Calculated properties

gallium nitride (GaN), Al_{Ga}-F_{i}, charge 0, spin 1/2, about Cs symmetry, nucleus: Ga with 4 N at 1.94 to 1.95 Å, 1.94 Å from the atom with the most spin, mean of 2 alike / PBEsol on HSE06 geometries (remark: this charge is never the stable one; the isotropic part lacks core polarization) / A_iso(⁶⁹Ga): -54.4 MHz / ⁶⁹Ga anisotropic hyperfine parameter b (A∥ = a + 2b): -0.80 MHz